{"formula": "LaRhF6", "sg": "Fm-3m, #225", "xc": "r2SCAN", "remark": "has imaginary modes; without LO-TO splitting", "highest zone-center phonon [cm-1]": 627}
{"formula": "BaSi2O2N2", "sg": "Cmc2_1, #36", "xc": "r2SCAN", "remark": "without LO-TO splitting", "highest zone-center phonon [cm-1]": 1025}
{"formula": "BiTeO4F", "sg": "C2/m, #12", "xc": "r2SCAN", "remark": "has imaginary modes; without LO-TO splitting", "highest zone-center phonon [cm-1]": 827}
{"formula": "Ca2MnHfO6", "sg": "P2_1/c, #14", "xc": "r2SCAN+U", "remark": "without LO-TO splitting", "highest zone-center phonon [cm-1]": 792}
{"formula": "CaTa2O6", "sg": "Pnma", "xc": "r2SCAN", "remark": "without LO-TO splitting", "highest zone-center phonon [cm-1]": 906}
{"formula": "Ni3PtO2(BO3)2", "sg": "C2/m, #12", "xc": "r2SCAN+U", "remark": "without LO-TO splitting", "highest zone-center phonon [cm-1]": 1396}
{"formula": "BiTaS4", "sg": "C2/m, #12", "xc": "r2SCAN+rVV10", "remark": "has imaginary modes; without LO-TO splitting", "highest zone-center phonon [cm-1]": 351}
{"formula": "Sr2Ca2As2O", "sg": "I4/mmm", "xc": "r2SCAN+rVV10", "remark": "without LO-TO splitting", "highest zone-center phonon [cm-1]": 389}